Fe2O3 (space group R-3c), (0001) surface, 4.4 Å film by GGA-PBEsol (remark: doubtful) → workfunction 4.0 eV; vs measured: Fe2O3 (α, R-3c): work function 5.4 eV (single crystal, (0001) face, polished and annealed)